Calculated properties

1. HfMgZnZr(110) surface (space group P4mm), 8.7 Å slab: PBEsol E$_{vac}$ − E$_{F}$ 3.77 eV
2. Cr3Pd7 (space group C2/m), (110) surface, 14.9 Å film: r²SCAN+rVV10 (remark: not the ground state) E$_{vac}$ − E$_{F}$ 4.70 eV
3. In$_{2}$IrSr(001) surface (space group Cmcm), 8.0 Å slab: r²SCAN+SOC E$_{vac}$ − E$_{F}$ 3.79 eV
4. MoNbW$_{4}$(11-20) surface (space group P3m1), 6.7 Å slab: MS-B86bl E$_{vac}$ − E$_{F}$ 4.64 eV
5. C$_{5}$Ta$_{3}$V$_{2}$, thin film exposing the (100) face, approx. thickness: 9 Å, orientation: {211} (parent cubic basis), substitution: W for outermost Ta: LDA E$_{vac}$ − E$_{F}$ 4.83 eV
6. CuK$_{4}$RbSb$_{2}$(10-10) surface (space group R-3m), 8.5 Å slab: r²SCAN+D4 E$_{vac}$ − E$_{F}$ 2.42 eV
7. Fe4Ni, (10-11) film, about 8 Å thick ({733} on the underlying cubic axes): r²SCAN E$_{vac}$ − E$_{F}$ 4.16 eV
8. RuSn$_{2}$Y, thin film exposing the (001) face, thickness ≈ 11 Å, indices referred to the ordered cell, Ga substituted for the outermost Sn: PBEsol E$_{vac}$ − E$_{F}$ 4.28 eV
9. C$_{3}$MoTi$_{3}$(001) surface (space group Cmcm), 6.4 Å slab: r²SCAN+SOC E$_{vac}$ − E$_{F}$ 4.08 eV
10. FeIr4Zn (space group P4/mmm), (101) surface, 10.5 Å film: r²SCAN (remark: not the ground state; doubtful) E$_{vac}$ − E$_{F}$ 4.85 eV
11. Co$_{3}$Si(010) surface (space group Cmcm), 7.3 Å slab: BEEF-vdW E$_{vac}$ − E$_{F}$ 4.99 eV
12. Ce$_{2}$Cu$_{2}$Mg(100) surface (space group P4/mbm), 3.9 Å slab: rev-vdW-DF2 E$_{vac}$ − E$_{F}$ 3.11 eV
13. Pd$_{5}$Te(100) surface (space group Cmmm), 8.1 Å slab: r²SCAN+SOC E$_{vac}$ − E$_{F}$ 4.79 eV
14. Y3NbRu4 (space group P4/mmm), (110) surface, 4.6 Å film: HSE06 E$_{vac}$ − E$_{F}$ 2.87 eV
15. TiCoPtGa, (100) film, about 10 Å thick, with In for the outermost Ga: BEEF-vdW E$_{vac}$ − E$_{F}$ 4.40 eV
16. ZrVSe4 (space group P21), (001) surface, 13.1 Å film: HSEsol E$_{vac}$ − E$_{F}$ 5.04 eV
17. Ba$_{4}$Bi$_{2}$O(100) surface (space group I4mm), 13.0 Å slab: PBEsol E$_{vac}$ − E$_{F}$ 2.63 eV
18. BiFSe$_{2}$Sr, Bi-site Si (Si$_{\mathrm{Bi}}$) in a sheet, sublattice concentration 1/4: PBEsol (remark: doubtful) E$_{vac}$ − E$_{F}$ 4.85 eV
19. Al$_{3}$CoPd$_{2}$(101) surface (space group P4/mmm), 11.1 Å slab: r²SCAN E$_{vac}$ − E$_{F}$ 4.35 eV
20. IrMn$_{2}$Si(110) surface (space group F-43m), 4.1 Å slab: PBEsol E$_{vac}$ − E$_{F}$ 4.47 eV
21. TaAs (space group P63/mmc), (11-20) surface, 10.0 Å film: SOGGA E$_{vac}$ − E$_{F}$ 4.38 eV
22. Al$_{5}$CoCuPt, thin film exposing the (110) face, t ≈ 8 Å, outermost Al atoms replaced with In: PBEsol E$_{vac}$ − E$_{F}$ 4.31 eV
23. AgBa$_{5}$Zn$_{4}$(110) surface (space group P4/mmm), 5.7 Å slab: PBEsol E$_{vac}$ − E$_{F}$ 2.40 eV
24. CuLuSi(11-20) surface (space group P6$_{3}$/mmc), 6.1 Å slab: r²SCAN E$_{vac}$ − E$_{F}$ 4.40 eV